Computed values

GaInAs₂, lattice Ga atom given an initial recoil energy, CuAu-ordered zinc blende structure, bonded to 4 As, 144-atom cell at 0 K, kicked about 3° off [111], 5° from pointing at a bonded neighbour, on a line that passes 0.2 Å from the As atom 2.5 Å ahead
functional: r2SCAN molecular dynamics
highest kinetic energy reached by any atom except the primary knock-on atom after a recoil of 15.7 eV: 12.2 eV
highest kinetic energy reached by any atom except the primary knock-on atom after a recoil of 17.2 eV: 13.5 eV

magnesium oxide [Fm3̄m, No. 225], lattice O atom given an initial recoil energy, bonded to 6 Mg, 184-atom cell at 0 K, kicked along [0.63 1 -0.58], 40° from pointing at a bonded neighbour, on a line that passes 0.9 Å from the Mg atom 3.5 Å ahead
functional: r2SCAN molecular dynamics
highest kinetic energy reached by any atom except the primary knock-on atom after a recoil of 35.7 eV: 14.1 eV
highest kinetic energy reached by any atom except the primary knock-on atom after a recoil of 42.8 eV: 19.1 eV
highest kinetic energy reached by any atom except the primary knock-on atom after a recoil of 51.4 eV: 23.6 eV
highest kinetic energy reached by any atom except the primary knock-on atom after a recoil of 61.6 eV: 27.6 eV
highest kinetic energy reached by any atom except the primary knock-on atom after a recoil of 74 eV: 30.9 eV
highest kinetic energy reached by any atom except the primary knock-on atom after a recoil of 81 eV: 32.3 eV

gallium antimonide [F4̄3m, No. 216], lattice Ga atom given an initial recoil energy, bonded to 4 Sb, 144-atom cell at 0 K, kicked along [1 1 0.17], 28° from pointing at a bonded neighbour, on a line that passes 0.5 Å from the Ga atom 4.3 Å ahead
functional: r2SCAN molecular dynamics
highest kinetic energy reached by any atom except the primary knock-on atom after a recoil of 6.91 eV: 2.4 eV
highest kinetic energy reached by any atom except the primary knock-on atom after a recoil of 8.29 eV: 2.9 eV
highest kinetic energy reached by any atom except the primary knock-on atom after a recoil of 9.95 eV: 3.4 eV
highest kinetic energy reached by any atom except the primary knock-on atom after a recoil of 10.9 eV: 3.7 eV
highest kinetic energy reached by any atom except the primary knock-on atom after a recoil of 11.9 eV: 4.0 eV

silica, lattice O atom given an initial recoil energy, α-quartz structure, bonded to 2 Si, 180-atom cell at 0 K, kicked about 3° off the line of one of its bonds, towards that neighbour, 3° from pointing at a bonded neighbour, 71° from the c axis, on a line that passes 0.1 Å from the Si atom 1.6 Å ahead
functional: r2SCAN molecular dynamics
highest kinetic energy reached by any atom except the primary knock-on atom after a recoil of 35.7 eV: 25.2 eV
highest kinetic energy reached by any atom except the primary knock-on atom after a recoil of 42.8 eV: 31.0 eV

disilicon dinitride oxide, lattice O atom given an initial recoil energy, sinoite structure, axes c < b < a, bonded to 2 Si, 200-atom cell at 0 K, kicked along [-0.15 1 0.99], 64° from pointing at a bonded neighbour, on a line that passes 0.7 Å from the O atom 3.3 Å ahead
functional: r2SCAN molecular dynamics
highest kinetic energy reached by any atom except the primary knock-on atom after a recoil of 11.9 eV: 2.3 eV
highest kinetic energy reached by any atom except the primary knock-on atom after a recoil of 14.3 eV: 3.0 eV
highest kinetic energy reached by any atom except the primary knock-on atom after a recoil of 15.7 eV: 3.0 eV
highest kinetic energy reached by any atom except the primary knock-on atom after a recoil of 17.2 eV: 3.3 eV